First-principles data

According to DD-PBE0 on HSE06 geometries, aluminum-site gold (Au_Al) in corundum (aluminum(III) oxide) (charge -1, spin 1/2, about C1 symmetry, nucleus: O with 3 Al at 1.81 to 1.93 Å and 1 Au at 2.05 Å, 2.05 Å from the atom with the most spin) (remark: the sign means little, as η is near 1) has a quadrupole coupling eQVzz/h of ¹⁷O of -2.60 MHz.
At the r2SCAN on HSE06 geometries level, F on O's site next to a vacancy of Mg in MgO (space group Fm-3m) (charge +1, spin 1, about Cs symmetry, nucleus: O with 5 Mg at 2.13 to 2.24 Å, 2.96 Å from the atom with the most spin) (remark: HSE06, which gave the structure, may spread the hole too far) shows a quadrupole coupling eQVzz/h of ¹⁷O of -10.1 MHz and a net spin on the atom (in its Voronoi cell) of 0.569 electrons.
At the DFT-HSE06 level, the tantalum–chlorine complex (Ta_Zr–Cl_O) in m-zirconium(IV) oxide (charge -1, spin 1/2, on the O site with 3 Zr at a mean 2.09 Å, about C1 symmetry, nucleus: O with 3 Zr at 2.04 to 2.15 Å, 3.44 Å from the atom with the most spin) (remark: this charge is never the stable one; the sign means little, as η is near 1) shows a quadrupole coupling eQVzz/h of ¹⁷O of -0.61 MHz and a field-gradient asymmetry η of 0.98.
At the r2SCAN on HSE06 geometries level, hafnium-site tungsten (W_Hf) in orthorhombic HfO2 (hafnium(IV) oxide) (space group Pca2_1, No. 29) (charge +1, spin 1/2, about C1 symmetry, nucleus: O with 1 W at 2.06 Å and 3 Hf at 2.16 to 2.30 Å, 2.06 Å from the atom with the most spin) (remark: the electron may be partly the host's own) shows a quadrupole coupling eQVzz/h of ¹⁷O of -2.08 MHz and a net spin on the atom (in its Voronoi cell) of 0.039 electrons.
At the r2SCAN on HSE06 geometries level, silicon-site iridium (Ir_Si) in α-quartz silicon(IV) oxide (space group P3_221, No. 154) (charge -1, spin 1, about C2 symmetry, nucleus: O with 2 Si at 1.59 to 1.61 Å, 4.35 Å from the atom with the most spin, mean of 2 alike) shows a quadrupole coupling eQVzz/h of ¹⁷O of -5.03 MHz and a net spin on the atom (in its Voronoi cell) of 0.002 electrons.
At the PBEsol on HSE06 geometries level, Ni on Sn's site in rutile SnO2 (space group P42/mnm) (charge +1, spin 1/2, about C2v symmetry, nucleus: O with 1 Ni at 1.85 Å and 2 Sn at 2.11 Å, 3.78 Å from the atom with the most spin) (remark: the sign means little, as η is near 1) shows a quadrupole coupling eQVzz/h of ¹⁷O of 7.23 MHz.
At the r2SCAN on HSE06 geometries level, N on O's site next to Si on Hf's site in HfSiO4 (space group I41/amd) (charge 0, spin 1/2, about Cs symmetry, nucleus: O with 1 Si at 1.59 Å and 1 Hf at 1.99 Å, 2.83 Å from the atom with the most spin, mean of 2 alike) shows a quadrupole coupling eQVzz/h of ¹⁷O of -3.48 MHz and a net spin on the atom (in its Voronoi cell) of 0.009 electrons.
At the DD-PBE0 on HSE06 geometries level, Y on Zr's site next to interstitial H in ZrSiO4 (space group I41/amd) (charge -1, spin 1/2, about C1 symmetry, nucleus: O with 1 Si at 1.61 Å and 2 Zr at 2.18 to 2.20 Å, 2.2 Å from the atom with the most spin) (remark: this charge is never the stable one; the sign means little, as η is near 1) shows a quadrupole coupling eQVzz/h of ¹⁷O of -2.73 MHz.
At the r2SCAN on HSE06 geometries level, Ag on Ti's site in tetragonal SrTiO3 (space group I4/mcm) (charge 0, spin 1/2, about C1 symmetry, nucleus: O with 1 Ti at 1.85 Å, 1 Ag at 2.11 Å and 2 Sr at 2.58 to 2.64 Å, 2.11 Å from the atom with the most spin) (remark: this charge is never the stable one; some of the distortion may be the host's own) shows a quadrupole coupling eQVzz/h of ¹⁷O of -4.22 MHz and a net spin on the atom (in its Voronoi cell) of 0.182 electrons.
According to r2SCAN on HSE06 geometries, Au on Ge's site in rutile GeO2 (space group P42/mnm) (charge 0, spin 1/2, about C2h symmetry, nucleus: O with 2 Ge at 1.86 Å and 1 Au at 1.98 Å, 1.98 Å from the atom with the most spin, mean of 2 alike) has a quadrupole coupling eQVzz/h of ¹⁷O of 9.58 MHz and a net spin on the atom (in its Voronoi cell) of 0.045 electrons.
At the r2SCAN on HSE06 geometries level, Si on Hf's site next to interstitial O in HfZrO4 (space group Pc) (polar orthorhombic phase, Hf and Zr in alternate (001) planes, charge -1, spin 1/2, about C1 symmetry, nucleus: O with 2 Zr at 2.03 to 2.18 Å and 1 Hf at 2.12 Å, 4.57 Å from the atom with the most spin) (remark: this charge is never the stable one) shows a quadrupole coupling eQVzz/h of ¹⁷O of 1.40 MHz and a net spin on the atom (in its Voronoi cell) of 0.021 electrons.